Calculated properties

When HfNbInAl in P4mm is calculated with HSE, the volume is 18.9 Å³/atom.
When AlMg₃N₃ in P4/mmm is calculated with SevenNet-0 (machine-learned potential), the formation energy is -0.64 eV/atom.